{"compound": "magnesium monoxide", "system": "He interstitial (Heᵢ), most stable configuration on the diffusion path", "method": "r²SCAN", "remark": "not checked against measurements", "elastic dipole P at charge 0, with P_ij = P δ_ij (positive for expansion of the host) [eV]": 6.9}
{"compound": "non-crystalline In–Ga–Zn oxide with [In]:[Ga]:[Zn] = 5:1:3", "system": "O atom (of a hydroxyl; neighbours In at 2.18 Å (which has 5 O), In at 2.20 Å (6 O), Zn at 2.38 Å (5 O); H at 0.998 Å; 1.0 Å from the defect) at interstitial H (charge +1; as a hydroxyl; nearest metals Zn at 2.4 Å, Ga at 2.4 Å, In at 2.4 Å, In at 2.5 Å and Zn at 2.6 Å)", "method": "HSE06 on r2SCAN geometries", "remark": "such values missed their lab check; a learned potential made the glass", "¹⁷O NMR quadrupolar coupling parameter C_Q [MHz]": -3.96, "quadrupole asymmetry parameter η": 0.73}
{"compound": "cubic platinum", "space_group": "No. 225", "system": "V solute atom at an Pt lattice site, coherent TB on (111),", "method": "RPBE on r2SCAN geometries", "remark": "not checked against measurements; the reference site may not be converged; this method finds another magnetic state", "E_seg at the site nearest the fault plane, negative for binding [eV]": -0.018, "segregation energy at the lowest-energy site near the fault (negative = bound) [eV]": -0.028}
{"compound": "EtOH adsorbed on Ge(110), with one H on each top Ge atom", "system": "coverage 0.74 per nm², intact", "method": "r2SCAN+rVV10", "shortest nonbonded O···Ge distance between adsorbate O and surface Ge [Å]": 3.33}